Simulation summary

[PBEsol] LuAuO2 (R-3m): volume = 15.4 Å3/atom
[r2SCAN] CaZnO2 (Pmmn): electron effective mass = 0.33 m_e
[r2SCAN] Ca7In3O2 (Cmmm): lattice parameter a = 4.814 Å, lattice parameter b = 23.93 Å, c-axis length = 4.938 Å, D_calc = 3.836 g/cc, average nearest-neighbor distance = 2.610 Å, shortest O–neighbor distance in the first coordination shell = 2.340 Å
[mBJ] Y4SiO8 (C2/m), at 1.5 GPa: electron effective mass = 1.50 m_e
[PET-OMat-S+D3(BJ) (machine-learned potential)] BiGaCl6 (R-3), on the lattice of BiAlCl6: Voigt–Reuss–Hill shear modulus = 19.26 GPa, aggregate Young's modulus Y (VRH) = 49.06 GPa, stiffness matrix element C11 = 60.04 GPa, stiffness matrix element C12 = 18.08 GPa, stiffness matrix element C13 = 26.93 GPa, stiffness matrix element C33 = 62.35 GPa
[r2SCAN] MgAgZn2Te4 (Ama2): bulk modulus B = 45 GPa
[GFN1-xTB (tight binding)] B4P3As (P3m1), +3.6% shear strain between [11-20] and [1-100]: strain-induced change in total energy = 7.043 meV/atom, σ_shear = 5.114 GPa
[r2SCAN] TaRh2Al5 (Cm): ΔEf = -0.52 eV per atom
[PBEsol] In4P2AsSb (Pmm2): volume = 28.2 Å3/atom
[AM05] BaCa2Hg4 (Immm): calculated bandgap = 0.00 eV
[r2SCAN+SOC] YHg2Al2 (I4/mmm), on the lattice of YAu2Al2: calculated bandgap = 0.00 eV
[HSE06] coesite (SiO2) (C2/c), +1% biaxial strain in the (100) plane: calculated bandgap = 7.55 eV [experimental value: unstrained SiO2 (phase not stated): band gap = 9.0 eV (300 K)]